Computed values

Task: estimate the r²SCAN+rVV10 result for Ag₂CdSnTe₂Se₂ (Fmm2).
Answer: B0 47 GPa